Q: What does MACE-MPA-0 (machine-learned potential) give for In<sub>2</sub>GeSiO<sub>7</sub> (#8) (-1% biaxial strain in the (001) plane)?
A: The average volume per atom is 12.8 Å³ per atom.